{"formula": "Ba3Nb2O2(PO4)4", "sg": "P-1", "case": "O vacancy, site 2i at 0.05 0.19 0.22, in the growth that favours it most", "xc": "r2SCAN with HSE06 band edges", "remark": "further charges may be stable", "ΔE_f(q = +2) with the Fermi energy at the VBM [eV]": -5.23, "ΔE_f(q = +1) with the Fermi energy at the VBM [eV]": -2.23, "ΔE_f(q = 0) with the Fermi energy at the VBM [eV]": 1.48, "ΔE_f(q = -1) with the Fermi energy at the VBM [eV]": 5.60}
{"formula": "orthorhombic ordered GeSe0.5S0.5", "sg": "Pmc2_1, orthorhombic", "case": "Se-site F, under the most favorable growth conditions for the defect", "xc": "r2SCAN+rVV10 with HSE06 band edges", "ΔE_f(q = +1) with the Fermi energy at the VBM [eV]": 0.43, "ΔE_f(q = 0) with the Fermi energy at the VBM [eV]": 1.52, "ΔE_f(q = -1) with the Fermi energy at the VBM [eV]": 2.40}
{"formula": "2H-MoSe2", "case": "Mo vacancy, under the most favorable growth conditions for the defect", "xc": "r2SCAN+rVV10 with HSE06 band edges", "remark": "The perfect crystal gains by a distortion that a defect or a carrier set off in another calculation, so it is probably unstable at 0 K, and these numbers are for the undistorted form", "ΔE_f(q = -4) with the Fermi energy at the VBM [eV]": 8.03}
{"formula": "orthorhombic AuBaFS", "sg": "Cmme, orthorhombic", "case": "antisite Au on the Ba sublattice, under the most favorable growth conditions for the defect", "xc": "r2SCAN with HSE06 band edges", "remark": "further charges may be stable", "ΔE_f(q = +1) with the Fermi energy at the VBM [eV]": 3.03, "ΔE_f(q = -1) with the Fermi energy at the VBM [eV]": 2.30, "ΔE_f(q = -2) with the Fermi energy at the VBM [eV]": 4.32, "ΔE_f(q = -3) with the Fermi energy at the VBM [eV]": 6.55}
{"formula": "alpha-NaFeO2-type HfN2Sr", "case": "N-site C, under the most favorable growth conditions for the defect", "xc": "r2SCAN with HSE06 band edges", "remark": "further charges may be stable", "ΔE_f(q = +3) with the Fermi energy at the VBM [eV]": 0.35, "ΔE_f(q = +2) with the Fermi energy at the VBM [eV]": 1.36, "ΔE_f(q = +1) with the Fermi energy at the VBM [eV]": 1.60, "ΔE_f(q = 0) with the Fermi energy at the VBM [eV]": 2.11, "ΔE_f(q = -1) with the Fermi energy at the VBM [eV]": 2.81}
{"formula": "monoclinic CaGeMg3N4", "sg": "Cm, monoclinic", "case": "Ca-site Li, assuming phase equilibrium with the bulk decomposition products", "xc": "r2SCAN with HSE06 band edges", "remark": "further charges may be stable", "ΔE_f(q = 0) with the Fermi energy at the VBM [eV]": 2.18, "ΔE_f(q = -1) with the Fermi energy at the VBM [eV]": 2.86}
{"formula": "BeSnAsP", "sg": "I212121", "case": "Tb on Sn's site, in the growth that favours it most", "xc": "r2SCAN with HSE06 band edges", "ΔE_f(q = 0) with the Fermi energy at the VBM [eV]": 2.75, "ΔE_f(q = -1) with the Fermi energy at the VBM [eV]": 2.78}
{"formula": "orthorhombic BeCdS2", "sg": "Pna2_1, orthorhombic", "case": "H interstitial defect, under the most favorable growth conditions for the defect", "xc": "r2SCAN with HSE06 band edges", "ΔE_f(q = +1) with the Fermi energy at the VBM [eV]": 0.18, "ΔE_f(q = -1) with the Fermi energy at the VBM [eV]": 4.58}
{"formula": "r-BS", "case": "H interstitial defect, under the most favorable growth conditions for the defect", "xc": "r2SCAN+rVV10 with HSE06 band edges", "ΔE_f(q = +1) with the Fermi energy at the VBM [eV]": 1.45, "ΔE_f(q = 0) with the Fermi energy at the VBM [eV]": 3.02, "ΔE_f(q = -1) with the Fermi energy at the VBM [eV]": 4.75}
{"formula": "cubic ordered Mg0.25Cd0.75Te", "sg": "P-43m, cubic", "case": "Mg-site Co, under the most favorable growth conditions for the defect", "xc": "r2SCAN+rVV10 with HSE06 band edges", "ΔE_f(q = +2) with the Fermi energy at the VBM [eV]": 1.19, "ΔE_f(q = +1) with the Fermi energy at the VBM [eV]": 0.68, "ΔE_f(q = 0) with the Fermi energy at the VBM [eV]": 0.49, "ΔE_f(q = -1) with the Fermi energy at the VBM [eV]": 2.15}
{"formula": "orthorhombic CoPSe", "sg": "Pbca, orthorhombic", "case": "Se-site Cl, under the most favorable growth conditions for the defect", "xc": "r2SCAN with HSE06 band edges", "remark": "further charges may be stable", "ΔE_f(q = +1) with the Fermi energy at the VBM [eV]": 0.64, "ΔE_f(q = 0) with the Fermi energy at the VBM [eV]": 2.07}
{"formula": "monoclinic GeS3Sn", "sg": "P2_1/c, monoclinic", "case": "antisite S on the Sn sublattice, under the most favorable growth conditions for the defect", "xc": "r2SCAN+rVV10 with HSE06 band edges", "remark": "further charges may be stable", "ΔE_f(q = +2) with the Fermi energy at the VBM [eV]": 1.72, "ΔE_f(q = +1) with the Fermi energy at the VBM [eV]": 1.84, "ΔE_f(q = 0) with the Fermi energy at the VBM [eV]": 1.99}
{"formula": "CuBO2", "sg": "I-42d", "case": "Be on B's site, in the growth that favours it most", "xc": "r2SCAN with HSE06 band edges", "remark": "further charges may be stable; Its formation energy is below zero at every Fermi level, so either the crystal takes up this defect in bulk, or a competing phase that would limit it isn't listed", "ΔE_f(q = 0) with the Fermi energy at the VBM [eV]": -0.72, "ΔE_f(q = -1) with the Fermi energy at the VBM [eV]": 0.26}
{"formula": "rock-salt HLi", "case": "native H interstitial, under the most favorable growth conditions for the defect", "xc": "r2SCAN with HSE06 band edges", "ΔE_f(q = +1) with the Fermi energy at the VBM [eV]": -0.20, "ΔE_f(q = -1) with the Fermi energy at the VBM [eV]": 5.37}
{"formula": "monoclinic O2Sr", "sg": "C2/c, monoclinic", "case": "O vacancy, assuming phase equilibrium with the bulk decomposition products", "xc": "r2SCAN with HSE06 band edges", "remark": "further charges may be stable; From another starting structure this defect rearranged the whole cell, so a lower form exists, its energies are upper limits, and its levels may be wrong", "ΔE_f(q = 0) with the Fermi energy at the VBM [eV]": 0.43}
{"formula": "stannite Cu2S4SiZn", "case": "Si vacancy, under the most favorable growth conditions for the defect", "xc": "r2SCAN with HSE06 band edges", "ΔE_f(q = +2) with the Fermi energy at the VBM [eV]": 2.98, "ΔE_f(q = +1) with the Fermi energy at the VBM [eV]": 3.42, "ΔE_f(q = -1) with the Fermi energy at the VBM [eV]": 4.11, "ΔE_f(q = -2) with the Fermi energy at the VBM [eV]": 5.49, "ΔE_f(q = -3) with the Fermi energy at the VBM [eV]": 7.37, "ΔE_f(q = -4) with the Fermi energy at the VBM [eV]": 9.83}